Computed values

| Formula | Symmetry | Case | Method | Smallest-magnitude principal value of the ¹⁷O hyperfine tensor [MHz] | Principal component of A(¹⁷O) with the second-largest magnitude [MHz] | Principal component of A(¹⁷O) with the largest absolute value [MHz] | A_iso^core(¹⁷O) [MHz] |
|---|---|---|---|---|---|---|---|
| θ-Al2O3 | C2/m | Mg on Al's site next to N on O's site, charge +1, spin 1/2, on the O site with 3 Al at a mean 1.83 Å and the Al site with 6 O at a mean 1.93 Å, about C1 symmetry, nucleus: O with 3 Al at 1.73 to 1.87 Å, 2.71 Å from the atom with the most spin | DFT-HSE06 | -2.76 | -2.85 | -15.1 | 3.02 |